HSE06 gives interstitial H atom in the vicinity of the a-Al₂O₃/a-InGaZn₄O₇ interface (site in a-Al₂O₃ at 4.0 Å from interface no. 1, bound to 1 O in the +1 state and to 2 Al in the -1 state) (remark: one site in one model; shallow levels aren't counted) a thermodynamically stable charge state for all Fermi levels in the gap of amorphous InGaZn₄O₇ of 1 e. HISS gives V_O + 2 H near the a-HfO₂/a-InGaZn₄O₇ interface (in the amorphous HfO₂, 1.0 Å away from interface 1) (remark: one site in one model; shallow levels aren't counted; the passivant doesn't stay bonded at the defect; the defect moves or rebonds away from this site; its depth differs with its charge) a thermodynamically stable charge state for all Fermi levels in the gap of amorphous InGaZn₄O₇ of 4 e.